crystal & space group & system & theory & remark & result \\
\hline
h-BN & P63/mmc & vacancy of B, net spin 1 μB at charge 0 and 2 μB at charge -1 & HISS & may be a broken-symmetry spin state; this method missed its lab check & transition level above valence band (0/-1) 2.37 eV; transition level below conduction band (0/-1) 3.89 eV \\
Ta replacing Cu at the (211) twin in θ-phase CuAl$_2$ & - & solute coverage 1.36 atoms/nm² & PBEsol + Landauer transport & the same calculation in r2SCAN missed its lab check on pure metals' clean boundaries; may include another fault beside the boundary; a lower, rearranged form isn't counted; may not be converged & specific resistance added to the clean boundary's 0.17 fΩ m²; specific resistance 1.04 fΩ m²; mean electron reflection probability 50.6 %; Landauer conductance per area 0.4877 ×10¹⁵ S/m² \\
C_O near the a-SiO$_2$/a-InGaZnO$_4$ interface & - & depth in a-InGaZnO$_4$ = 6.7 Å, relative to interface 2 & HISS & one site in one model; a metastable level in HSE06; the glass itself may hold the carrier; includes a wider rearrangement of the stack; an unsure charge correction; the same calculation in HSE06 missed its lab check & transition level above valence band of amorphous InGaZnO4 (+5/+4) 0.83 eV \\
gas-phase reaction of MoBr₄ with (CH₃)₂NNH₂ to form Mo(CH₃N(CH₃)NH)Br₃ by proton transfer and HBr elimination & - & - & ωB97M-V//ωB97X-D3(BJ) & this method missed its lab check on activation energies & activation enthalpy at 298 K (from separated reactants, triplet path) -22.3 kJ/mol \\
gaseous InMe2(PH3) & - & name: dimethyl(phosphine)indium & binary-encounter-Bethe (BEB) theory on G0W0 levels//ωB97X-D3(BJ) & not checked against measurements & electron-impact ionization rate coefficient (Maxwellian electrons, kT = 2 eV) 1.5e-15 m³/s; electron-impact ionization rate coefficient (Maxwellian electrons, kT = 3 eV) 7.3e-15 m³/s; electron-impact ionization rate coefficient (Maxwellian electrons, kT = 5 eV) 3.4e-14 m³/s; electron-impact ionization rate coefficient (Maxwellian electrons, kT = 10 eV) 1.4e-13 m³/s \\
bare θ-TaN(0001), ending in Ta & - & surface Ta atom (bonded to H and 3 N, and to C of the adsorbate; level with the adsorbate-free surface's top heavy atom) beside reacted SiMe3(NMe2) (split into C4H12NSi (on Ta), CH2 (on Ta) and H (on Ta)), at a coverage of 1.12/nm² & RPBE ΔSCF on r2SCAN+rVV10 geometries & its lab check passed, but had no case like this; the surface is metastable, as it has a lower form; its calibration, in a metal, may not carry over; other products may be lower & core-level Ta 4f7/2 binding energy (from the Fermi level, calibrated to one measured line) 22.75 eV \\
monoclinic HfO$_2$ & - & Cu-La pair (Cu$_{\mathrm{i}}$–La$_{\mathrm{Hf}}$), overall spin moment 1 μB when the defect charge is -1, 0 μB when it is -2 & HSE06 hybrid DFT & one charge is never the lowest (negative U) & transition level above valence band (-1/-2) 4.82 eV; transition level below conduction band (-1/-2) 0.90 eV \\
gas-phase abstraction Mo((CH3)3CN)2Cl2 + OH → Mo(CH3C(CH2)(CH3)N)((CH3)3CN)Cl2 + H2O & - & - & transition-state theory with Eckart tunneling on ωB97M-V//ωB97X-D3(BJ) & not checked against measurements & log10 of the reaction probability per collision (100 °C, high-pressure limit) -3.5; log10 of the reaction probability per collision (200 °C, high-pressure limit) -3.6; log10 of the reaction probability per collision (300 °C, high-pressure limit) -3.7; log10 of the reaction probability per collision (400 °C, high-pressure limit) -3.7 \\
an O vacancy with added F near the interface of amorphous Al2O3 on amorphous SiO2 & - & 2.1 Å into the amorphous Al2O3 from interface 1 & r2SCAN meta-GGA & one site in one model; the glass itself may hold the carrier; includes a wider rearrangement of the stack; the same calculation in HSE06 missed its lab check & transition level above valence band of amorphous Al2O3 (+1/-1) 3.75 eV \\
amorphous In$_2$O$_3$ & - & In atom (bonded to 5 O; 3.96 Å from the defect) at an O vacancy (charge +2; the missing O was bonded to 4 In; nearest metals In at 2.1 Å, In at 2.1 Å, In at 2.6 Å, In at 3.0 Å and In at 3.5 Å) & r2SCAN meta-GGA & such values missed their lab check, which had only other elements; a learned potential made the glass & quadrupole coupling C_Q of ¹¹⁵In -131 MHz; field-gradient asymmetry η 0.28 \\
otherwise H-covered Si(001)-2×1 & - & reaction Si4H10(g) → Si2H5* + Si2H5* (dissociative adsorption) at the two atoms of one dimer (bare Si and bare Si), 2.36 nm² cell & r2SCAN+rVV10 & this method missed its lab check on barriers; a lower path may exist & activation barrier (from the adsorbed state) 0.58 eV; transition-state energy (relative to the separated reactants) -0.16 eV; reverse barrier 2.65 eV; overall barrier (largest rise from any state to a later one) 0.58 eV \\
4H-SiC & P63mc & Mg on Si's site next to Sc on Si's site, 4H polytype, charge +1, spin 2, on the hexagonal site of Si and the quasi-cubic site of Si, about Cs symmetry, nucleus: Mg with 4 C at 2.09 to 2.15 Å, part of the defect, 5.08 Å from the atom with the most spin & HSE06 hybrid DFT & the ground state is unsure; the isotropic part lacks core polarization & principal ²⁵Mg hyperfine value (smallest in size) 7.14 MHz; principal ²⁵Mg hyperfine value (middle in size) 7.51 MHz; principal ²⁵Mg hyperfine value (largest in size) 8.15 MHz \\
cleavage of the Si–O bond by aqueous HF$_2$⁻ in the SiF$_3$-OSi(OH)$_3$ cluster model of SiO$_2$ & - & 1 extra explicit H2O, 1 M etchant, associative mechanism & r2SCAN-D4/SMD//B3LYP-D4 & this method missed its lab check; with so few waters the barrier may be far off & Gibbs energy barrier at 25 °C (largest rise from the reactants or any minimum reached first) 34.0 kJ/mol; log10 of the Eyring rate per bond in s⁻¹ (25 °C, 1 mol/L of etchant) 6.8 \\
short-circuited MoN(0001)/Al$_{0.86}$Sc$_{0.14}$N(0001)/MoN(0001) capacitor with a wurtzite film and N-terminated electrodes & - & 8 cation layers, cation-ordered alloy with the minority species in zigzag chains, NiAs-structured MoN strained into lattice match with the film, sharp-interface monodomain model & r2SCAN+rVV10 & not checked against measurements & mean out-of-plane polar cation-anion offset in the bulk 0.56 Å \\
clean bixbyite Y$_2$O$_3$(111) & - & reaction YCl3(PMe3)2* + 3 H* (on O) → Y vacancy holding 3 H + YCl3(PMe3)2(g) at a top Y atom (originally bonded to 5 O), surface area of 1.94 nm² per cell & RPBE//r2SCAN+rVV10 & not checked against measurements; a state may be metastable & desorption energy of the etch product 2.47 eV \\
WO(C$_6$H$_6$)(ads) → WO(ads) + C$_6$H$_6$(ads) on W(110) & - & - & optB88-vdW//rev-vdW-DF2 & this method puts whole depositions too far uphill; an adsorbate's ring lies on the surface, and has nearly left its metal & reaction energy (each species adsorbed separately) 0.49 eV \\